DFT results

Formula; Space group; Functional; Result
La₅Y₃Se₈; R3̄m, No. 166; r²SCAN+rVV10; "interband imaginary permittivity ε″ at 0.5 eV 15; interband imaginary permittivity ε″ at 0.75 eV 5.1; interband imaginary permittivity ε″ at 1 eV 2.7; interband imaginary permittivity ε″ at 1.25 eV 2.2; interband imaginary permittivity ε″ at 1.5 eV 2.2; interband imaginary permittivity ε″ at 2 eV 2.7"
CaCo3Si2; P6/mmm; DFT (r2SCAN); "interband imaginary permittivity ε″ at 0.5 eV 80; interband imaginary permittivity ε″ at 0.75 eV 50; interband imaginary permittivity ε″ at 1 eV 35; interband imaginary permittivity ε″ at 1.25 eV 22; interband imaginary permittivity ε″ at 1.5 eV 17; interband imaginary permittivity ε″ at 2 eV 12"
In₁₂GaSn₃; P4/mmm, No. 123; DFT (r2SCAN); "interband imaginary permittivity ε″ at 3 eV 5.9; interband imaginary permittivity ε″ at 5 eV 1.1"
HfPtGa5; P4/mmm; DFT (r2SCAN); "interband imaginary permittivity ε″ at 0.5 eV 66; interband imaginary permittivity ε″ at 0.75 eV 48; interband imaginary permittivity ε″ at 1 eV 38; interband imaginary permittivity ε″ at 1.25 eV 32; interband imaginary permittivity ε″ at 1.5 eV 22; interband imaginary permittivity ε″ at 2 eV 24"
TiFe₄Al₈; I4/mmm, No. 139; DFT (r2SCAN); "interband imaginary permittivity ε″ at 3 eV 14; interband imaginary permittivity ε″ at 5 eV 15"
Pd₂IrTe₆; C2/m, No. 12; r²SCAN+rVV10; "interband imaginary permittivity ε″ at 0.5 eV 31; interband imaginary permittivity ε″ at 0.75 eV 27; interband imaginary permittivity ε″ at 1 eV 24; interband imaginary permittivity ε″ at 1.25 eV 27; interband imaginary permittivity ε″ at 1.5 eV 26; interband imaginary permittivity ε″ at 2 eV 16"
ordered AcMg₀.₇₅Cd₀.₂₅; P4/mmm, No. 123; DFT (r2SCAN); "interband imaginary permittivity ε″ at 0.5 eV 28; interband imaginary permittivity ε″ at 0.75 eV 32; interband imaginary permittivity ε″ at 1 eV 36; interband imaginary permittivity ε″ at 1.25 eV 37; interband imaginary permittivity ε″ at 1.5 eV 32; interband imaginary permittivity ε″ at 2 eV 23"
Pd2MnIn; P4/mmm; DFT (r2SCAN); "interband imaginary permittivity ε″ at 3 eV 9.3; interband imaginary permittivity ε″ at 5 eV 7.8"
LaPt₂Zn₃; C2/m, No. 12; DFT (r2SCAN); "interband imaginary permittivity ε″ at 0.5 eV 78; interband imaginary permittivity ε″ at 0.75 eV 53; interband imaginary permittivity ε″ at 1 eV 41; interband imaginary permittivity ε″ at 1.25 eV 35; interband imaginary permittivity ε″ at 1.5 eV 28; interband imaginary permittivity ε″ at 2 eV 16"
La₃Rh₈Bi; R3m, No. 160; DFT (r2SCAN); "interband imaginary permittivity ε″ at 0.5 eV 89; interband imaginary permittivity ε″ at 0.75 eV 74; interband imaginary permittivity ε″ at 1 eV 57; interband imaginary permittivity ε″ at 1.25 eV 50; interband imaginary permittivity ε″ at 1.5 eV 42; interband imaginary permittivity ε″ at 2 eV 23"
NbRuZn4; F-43m; DFT (r2SCAN); "interband imaginary permittivity ε″ at 3 eV 27; interband imaginary permittivity ε″ at 5 eV 6.4"
Ti₂PtC; R3̄m, No. 166; DFT (r2SCAN); "interband imaginary permittivity ε″ at 0.5 eV 56; interband imaginary permittivity ε″ at 0.75 eV 50; interband imaginary permittivity ε″ at 1 eV 47; interband imaginary permittivity ε″ at 1.25 eV 26; interband imaginary permittivity ε″ at 1.5 eV 19; interband imaginary permittivity ε″ at 2 eV 11"